Within r2SCAN+rVV10 with HSE06 band edges, Fm-3m SrS(100) on P42/mnm MgTa2O6(100) is found to have a valence offset (film less substrate) of 2.56 eV and a conduction offset (film less substrate) of 1.53 eV.
Within r2SCAN+rVV10 with HSE06 band edges, potassium hexachloropalladate(IV) (111)/La₂GeI₂ (0001) is found to have a valence offset (film less substrate) of -1.71 eV and a conduction offset (film less substrate) of -0.207 eV.
CaPbF4 (P4/mmm) was studied in G0W0 with spin-orbit coupling, where its computed band gap equals 6.91 eV.
Ir₂Si (100) on an orthorhombic barium titanate (100) substrate was studied in r2SCAN+rVV10, where its shortest distance across equals 2.03 Å and its interface dipole equals 0.0378 eV.
hexagonal gallium nitride (112̄0) covered by tungsten disilicide (110), fit 2 was studied in r2SCAN+rVV10 with HSE06 band edges (remark: this method failed a lab check: a barrier's change between two metals on one substrate), where its electron barrier equals 0.994 eV and its hole barrier equals 2.21 eV.
magnesium antimonate (001) on a barium hexafluorostannate (011̄2) substrate was studied in r2SCAN+rVV10, where its work of separation equals 1.29 J/m², its shortest distance across equals 1.95 Å and its interface dipole equals 0.962 eV.
indium (110) on a CoSn (101̄0) substrate, fit 2 was studied in r2SCAN+rVV10, where its work of separation equals 2.03 J/m², its shortest distance across equals 2.57 Å and its contact potential equals -0.271 eV.
silver (100) on a Ba₄Ta₂O₉ (0001) substrate was studied in r2SCAN+rVV10 (remark: this method failed a lab check: work of separation), where its work of separation equals 0.281 J/m².